| crystal | space group | system | expt. | method | remark | result |
|---|---|---|---|---|---|---|
| FeSiB | Cmcm | - | - | r2SCAN meta-GGA | - | volume 10.0 Å³/atom |
| BiMn16Si15O48 | P1 | - | - | r2SCAN+U | the magnetic order is undecided | largest atomic moment 4.24 μB; magnetisation 0.01 T; lead of parallel spins over the best other order -9 meV per magnetic atom |
| Na6U2Mo4O21 | P-1 | - | - | r2SCAN meta-GGA | - | bulk modulus 42 GPa |
| Ca2AsI | R-3m | - | - | r2SCAN meta-GGA | - | density 3.77 g/cm³; energy above competing phases -45 meV/atom; cohesive energy 3.72 eV/atom |
| Nd4CuTe3 | Cmmm | - | - | r2SCAN meta-GGA | - | formation energy -1.28 eV/atom |
| Cu2CdSnTe3S | Cm | (021) face | - | r2SCAN meta-GGA | may be polar | surface energy 0.35 J/m2 |
| Bi4MgO9 | P2/c | - | - | r2SCAN meta-GGA | - | volume 14.2 Å³/atom |
| ordered SrZr0.75Ti0.25O3 | P-1 | - | - | r2SCAN+rVV10 | or more | electron mass in the heaviest direction 50 mₑ |
| TaMoN | P4/nmm | (001) face, slab: large | - | BEEF-vdW, on RPBE's structures | - | adsorption energy of CO by BEEF-vdW -0.864 eV |
| Ti13Co8Al9 | R3m | - | - | r2SCAN meta-GGA | - | energy of the cheapest swap of two unlike atoms -0.03 eV |
| Sb3AsTe6 | P21/m | - | - | r2SCAN+D4 | - | exfoliation energy 26.8 meV/Å² |
| palladium | - | (100) face | Pd (fcc, Fm-3m): mean surface energy = 2.1 J/m² | r2SCAN meta-GGA | - | surface energy 1.75 J/m2 |
| Hf7IrPd16Sn8 | Fm-3m | - | - | r2SCAN meta-GGA | - | volume 17.4 Å³/atom |
| TiRhGe | Ima2 | - | - | r2SCAN meta-GGA | - | volume 14.9 Å³/atom |
| Ga4SiO8 | C2/m | - | - | DD-RSH-CAM with spin-orbit coupling | - | calculated band gap 6.32 eV |
| MgMn2Ni9 | P4/mmm | - | - | r2SCAN meta-GGA | - | formation energy -0.14 eV/atom |